Within PBEsol on HSE06 geometries, a nearest-neighbor V_Si–F_O pair in quartz (silica) (space group P3_221) (charge 0, spin 1/2, about C1 symmetry, nucleus: F with 1 Si at 1.58 Å, part of the defect, 3.15 Å from the atom with the most spin) (remark: in a test radical the isotropic part was over 25% off the all-electron value) is found to have an isotropic ¹⁹F hyperfine coupling a of -1.55 MHz and an axial ¹⁹F hyperfine coupling b (A∥ = a + 2b) of 1.69 MHz.